Task: estimate the r²SCAN+U result for Cs3CuO3 (C2/m).
Answer: magnetic moment per atom 0.00 μB/atom

Task: estimate the PBEsol, with HSE06's band energies result for copper aluminum ditelluride (I-42d).
Answer: ρ_acoustic/ρ_total for holes, to the nearest 5% 10 %, hole momentum relaxation time 94 fs, μh along c (tetragonal, trigonal or hexagonal) 380 cm²/Vs, μp along the axis of maximum hole mobility, from full matrix elements 380 cm²/Vs, thermopower magnitude at a hole density of 10¹⁸ cm⁻³ from the same model 390 uV/K and valence-band DOS mass m*_DOS based on HSE06 band energies 0.52 m_0

Q: What does Boltzmann equation in r²SCAN give for Be6GeO8 (I-42m) (temperature: 300)?
A: The Tr(κL)/3 (r2SCAN, T = 300 K) is 69.7 W/(m·K), the worst-direction phonon thermal conductivity kph at 300 K (Boltzmann transport, r2SCAN) is 55.34 W/(m·K), the κph anisotropy ratio (max/min, 300 K, r2SCAN-BTE) is 1.39, the mean fractional phonon linewidth at T = 300 K from r²SCAN Boltzmann transport calculations is 0.29 % and the Wigner coherence term as a fraction of the total lattice thermal conductivity at 300 K (r2SCAN, Boltzmann transport) is 0.60 %.

When Ni2GeO4 (spinel, Fd-3m) is measured, the ordered moment is 2.2 μB (for Ni, neutron diffraction).
Task: estimate the r²SCAN+U result for nickel germanate (Pnma).
Answer: largest atomic magnetic moment 1.71 Bohr magnetons, μ0M 0.00 T and energetic preference for ferromagnetism over the lowest-lying alternative ordering -10 meV per magnetic atom